Calculations on Fm-3m TaC(100) on Fm-3m ZrO2(111) with r2SCAN+rVV10 (remark: this method failed a lab check: work of separation) yield a work of separation per unit area of 1.40 J/m2.
With r2SCAN with HSE06 band edges, we obtain for NbB2 on InAlP2(001) (remark: this method failed a lab check: a barrier's change between two contacts on one III–V crystal; this method failed a lab check: a barrier's change between two nitrides or other such compounds on Si or Ge) an electron injection barrier of 0.99 eV and a hole injection barrier of 1.24 eV.
With r2SCAN+rVV10 with HSE06 band edges, we obtain for Pm-3m ScAl3(110)/P-4m2 InGaAs2(112) [zincblende (110)] (remark: this method failed a lab check: a barrier's change between two metals on one substrate) an electron injection barrier of 0.23 eV and a hole injection barrier of 0.33 eV.
With r2SCAN+rVV10, we obtain for the F-43m AlP(110)/Pnma SrZnO2(101) interface a work of separation per unit area of 0.96 J/m2, a shortest nearest-neighbour distance across the interface of 1.80 Å and an interface dipole of 1.82 eV.
With r2SCAN+rVV10, we obtain for monolayer MoS2 on In(101) a rigid work of separation of 0.454 J/m2, a vertical distance between the monolayer and the surface of 3.131 Å, a work function Φ of the contact of 3.922 eV and a shift of the vacuum level caused by the 2D overlayer of 0.575 eV.
Calculations on SiO2(amorphous)/HfO2(largely crystalline) with a layer of 75% Al–25% V mixed oxide with r2SCAN meta-GGA (remark: a learned potential made the glass) yield a Vth change of 0.284 V, an increase in stack thickness of 2.327 Å and an energy relative to the crystalline oxide, normalised per cation of 0.287 eV.
With r2SCAN+rVV10, we obtain for the P6/mmm LaCu2(10-10)/I4_1/amd Mo2N(100) interface a work of separation per unit area of 3.50 J/m2, a shortest nearest-neighbour distance across the interface of 1.92 Å and a contact potential of 0.07 eV.
Calculations on P21/c Pd7Se2(001) on P63/mmc WSe2(0001) with r2SCAN+rVV10 with HSE06 band edges (remark: this method failed a lab check: a barrier's change between two metals on one substrate) yield an electron injection barrier of 0.77 eV and a hole injection barrier of 0.64 eV.
With r2SCAN meta-GGA, we obtain for NiSi(001)/Si(001) interface with Sn substituted for Si (1.12 x 10^14 cm^-2) (remark: the contact is strongly strained; an idealized interface; this method failed its lab check) an energy for Si-site substitution in the NiSi interior with respect to the main interfacial site of 1.19 eV.
With r2SCAN+rVV10, we obtain for the Im-3m Ta(100)/P3_221 SiO2(01-11) interface a shortest nearest-neighbour distance across the interface of 2.16 Å.
Calculations on I4/mmm Ba2SnO4(001) on top of 6H SiC(10-10) with r2SCAN+rVV10 with HSE06 band edges yield a valence band offset of Ba2SnO4 with respect to SiC of -2.06 eV and a conduction band offset of Ba2SnO4 with respect to SiC of -0.55 eV.
Calculations on the Pmc2_1 ScAlN2(100) [wurtzite (11-20)]/P-4m2 CdZnTe2(100) [zincblende (110)] interface with r2SCAN+rVV10 yield a work of separation per unit area of 0.73 J/m2, a shortest nearest-neighbour distance across the interface of 2.18 Å and an interface dipole of -2.02 eV.
With r2SCAN+rVV10 with HSE06 band edges, we obtain for Cmcm LaRh(010)/P-4m2 Si3Ge(112) [diamond structure (110)] (remark: this method failed a lab check: a barrier's change between two metals on one substrate) an electron injection barrier of 0.45 eV and a hole injection barrier of 0.37 eV.
With HSE06+SOC, we obtain for the AlxGa1−xAs (x = 0.3125)–GaAs1−xSbx (x = 0.125) heterointerface, strained to GaAs (110) a conduction band offset of GaAs0.875Sb0.125 with respect to Al0.3125Ga0.6875As of -0.240 eV, a valence band offset of Al0.3125Ga0.6875As with respect to GaAs0.875Sb0.125 of -0.406 eV, a calculated band gap Eg of Al0.3125Ga0.6875As of 1.719 eV and a calculated band gap Eg of GaAs0.875Sb0.125 of 1.073 eV.
With r2SCAN+rVV10 with HSE06 band edges, we obtain for monolayer WS2 on VTe2 (remark: this method failed a lab check: a barrier's change between two contacts, against spectra) an electron injection barrier of 1.046 eV and a hole injection barrier of 1.02 eV.
Calculations on the Fd-3m ZrW2(111)/C2/c Ta2O5(100) interface with r2SCAN+rVV10 yield a shortest nearest-neighbour distance across the interface of 2.12 Å and an interface dipole of -0.90 eV.